DFT results

Formula; Symmetry; Functional; Remark; Magnetic moment per atom [μB per atom]; observed
Be₄ZrC₃; No. 166; r2SCAN; -; 0.00; -
MgF2; Pa-3; r2SCAN; -; 0.00; -
Sn₁₃Ga₁₀Ba₄; No. 217; r2SCAN; -; 0.00; -
Li₂SiSb; No. 123; r2SCAN; -; 0.00; -
Al4SiO8; F-43m; r2SCAN; -; 0.00; -
CdCs₂GeSe₄; No. 15; r²SCAN+rVV10; -; 0.00; -
ErPt2; Fd-3m; r2SCAN; 4f moments left out; 0.00; saturation moment per atom 2.49 μB
ThSi2; I41/amd; r2SCAN; -; 0.00; -